Calculated properties

Formula & Space group & Theory & Result \\
\hline
PbZr2O2 & I4/mmm & r²SCAN & logarithmic mean energy of the phonons that couple in r2SCAN 11.4 meV; London penetration depth without defects in r2SCAN 64 nm; coherence length without defects in r2SCAN 124 nm; spread of the superconducting gap over the Fermi surface in r2SCAN 59 %; product of λ and the phonons' mean square energy in r2SCAN 338 meV² \\
AcNi2Ge & R-3m & r²SCAN & logarithmic mean energy of the phonons that couple in r2SCAN 12.3 meV; product of λ and the phonons' mean square energy in r2SCAN 77 meV² \\